Calculated properties

With r2SCAN meta-GGA, we obtain for YTi2TaO8 (space group I-4m2) a lowest zone-center optical phonon frequency (negative if imaginary) of 105.3 cm-1, an orientationally averaged electronic relative permittivity ε_r,∞ of 4.797, a polarization-averaged long-wavelength refractive index of 2.190 and a Δn (n_e − n_o) of 0.206. Calculations on trigonal SrSbBiO₆ (space group P312, no. 149) (+3% uniaxial strain along [11-20]) with r2SCAN meta-GGA yield a lowest zone-center optical phonon frequency (negative if imaginary) of 109.7 cm-1, an orientationally averaged electronic relative permittivity ε_r,∞ of 3.725 and a polarization-averaged long-wavelength refractive index of 1.930. With PET-MAD-S 1.6 (machine-learned potential), we obtain for monoclinic Ca₄Mg₂SbAsBi₂ (space group Cm, no. 8) a lowest zone-center optical phonon frequency (negative if imaginary) of 48.97 cm-1. With DFT (PBEsol), we obtain for wolframite InTaO4 (space group P2/c) a lowest zone-center optical phonon frequency (negative if imaginary) of 105.1 cm-1.